Calculations on B on Si's site next to interstitial H in HfSiO4 (space group I41/amd) (charge -1, spin 1/2, about C1 symmetry, nucleus: Hf with 8 O at 2.10 to 2.35 Å, 3.41 Å from the atom with the most spin) with r²SCAN on HSE06 geometries (remark: this charge is never the stable one) yield a net spin within the atom's Voronoi cell of 0.021 electrons.